Computed values

PBEsol predicts that randomly placed W atoms on Si sites in WSi2 (I4/mmm) (3.2 per 100 lattice sites, or 5% of the Si sites) has a shortest distance from W to the nearest W of 2.41 Å, a shortest distance from W to the nearest Si of 2.45 Å and a shortest distance from Si to the nearest Si of 2.51 Å.